Calculated properties

Calculations on ordered PbS$_{0.5}$Se$_{0.25}$Te$_{0.25}$ (Pm, No. 6) (+0.75% equibiaxial strain in (100)) with r2SCAN+rVV10 yield a theoretical min. direct gap of 0.545 eV. With GGA-PBEsol, we obtain for CdZnTe2 (P3m1) a theoretical min. direct gap of 0.690 eV.